Calculated properties

We ran HISS on C on O's site with added H near the interface of amorphous SiO2 on amorphous InGaZnO4 (model 2) (1.9 Å into the amorphous InGaZnO4 from interface 1) (remark: one site in one model; a metastable level in HSE06; the glass itself may hold the carrier; its depth differs with its charge; the same calculation in HSE06 missed its lab check) and found that its transition level above valence band of amorphous InGaZnO4 (0/-1) is 2.74 eV.

We ran RPBE//rev-vdW-DF2 on HCOOH adsorbed on Mo(321) with an I precoverage of 5.4 nm⁻² (1.11 nm² cell) (remark: the same calculation in rev-vdW-DF2 missed its lab check on clean surfaces; the layer rearranges into a higher form than its reference, and a lower one may exist) and found that its adsorption energy (negative if bound) is 0.76 eV and its change in adsorption energy from the clean surface (positive if weaker) is 1.83 eV.

We ran r2SCAN ΔSCF on r2SCAN+rVV10 geometries on a C atom (in C2H7O3Si; bonded to 3 H and O; one of 2 alike) of the adsorbed product of the step O-Si(OMe)3* + H2O → O-Si(OH)(OMe)2* + MeOH (earlier: Si(OMe)4 binds at O-H and loses OMe as MeOH) on amorphous SiO2 with 4.1 OH per nm² (coverage 0.69 per nm²) (remark: its lab check passed, but had no case like this; one small patch, and a learned potential made the glass; the surface is metastable, as it has a lower form; the product may have lower forms) and found that its core-level C 1s binding energy (from the vacuum level of the adsorbate-free surface, calibrated to one measured line) is 292.16 eV.

When interstitial H (charge +1; 0.1 Å into the amorphous SiO2 from the interface; nearest its centre are H at 0.0 Å, Si at 1.5 Å and O at 2.4 Å) in a stack of Si(110) with an overlayer of SiO2 is calculated with PBEsol on HSE06 geometries (remark: atoms' shifts narrowly missed their lab check; one small model of the interface; atoms move off their sites), the initial-state Si 2p binding-energy shift caused by the defect (one atom 2.9 Å from the defect's centre) is 1.23 eV, the initial-state O 1s binding-energy shift caused by the defect (one atom 3.0 Å from the defect's centre) is 0.33 eV, the initial-state Si 2p binding-energy shift caused by the defect (mean over 2 atoms 3.1 Å from the defect's centre) is 0.36 eV, the initial-state O 1s binding-energy shift caused by the defect (one atom 3.3 Å from the defect's centre) is 0.92 eV, the initial-state Si 2p binding-energy shift caused by the defect (one atom 3.3 Å from the defect's centre) is 0.29 eV and the initial-state Si 2p binding-energy shift caused by the defect (one atom 3.4 Å from the defect's centre) is 0.34 eV.

We ran DD-PBE0 on HSE06 geometries on S on N's site next to Zr on Al's site in wurtzite AlN in P63mc (charge +1, spin 1/2, about Cs symmetry, nucleus: N with 4 Al at 1.96 to 1.98 Å and 1 Zr at 2.42 Å, 2.42 Å from the atom with the most spin) and found that its isotropic ¹⁴N hyperfine coupling a is -1.08 MHz, its axial ¹⁴N hyperfine coupling b (A∥ = a + 2b) is 1.17 MHz, its quadrupole coupling eQVzz/h of ¹⁴N is -0.39 MHz and its net spin on the atom (in its Voronoi cell) is 0.032 electrons.

When a Zn atom (bonded to 4 O; 3.85 Å from the defect) at an O vacancy (charge +2; the missing O was bonded to 2 Ga and 2 Zn; nearest metals Zn at 2.1 Å, Ga at 2.2 Å, Ga at 2.5 Å, Zn at 2.6 Å and Zn at 3.1 Å) in amorphous Ga-Zn oxide (Ga:Zn = 1:2) is calculated with LAK on r2SCAN geometries (remark: such values missed their lab check; a learned potential made the glass; includes a lasting rearrangement of the glass), the quadrupole coupling C_Q of ⁶⁷Zn is 23.6 MHz.

When a Si atom (bonded to H, and to 2 Si and 2 Ti of the surface) of intact adsorbed SiH3 on clean (001) face of TiSi2 in the C54 structure (coverage 0.64 per nm²) is calculated with r2SCAN on r2SCAN+rVV10 geometries (remark: the thin slab distorts; the surface is metastable, as it has a lower form), the Bader charge of Si (ground state) is 1.32 e, the Bader charge of Si (with the core hole, counting its charge) is -0.11 e and the adsorbate's gain of Bader electrons with the core hole (which overstates the charge transfer) is 2.09.

We ran rev-vdW-DF2 on the bond scission of adsorbed CH3NC(CH3)NCH2 that gives CH3CNCH3* and CH2N* on the Al-terminated (10-11) surface of Ni2Al3 (remark: not checked against measurements) and found that its reaction energy (each species adsorbed separately) is -0.29 eV.